At the r²SCAN+rVV10 level, the reaction Sr-O + H2O → Sr-OH + H-O of one molecule with one Sr-O bond in amorphous SrTiO3 (at one 2.59 Å bond picked as typical, with the attacked Sr bonded to 7 O, and the leaving O to 1 Ti and 3 Sr at angles of 106°, 110° and 118° to the bond, at the transition state) (remark: a learned potential made the glass; other bonds change too; the attacked bond doesn't fully break) shows a Bader charge of the attacked Sr of 1.62 e, a Bader charge of the leaving O of -1.33 e, a Bader charge of the molecule's O of -1.36 e and a Bader charge of the transferred H of 0.61 e.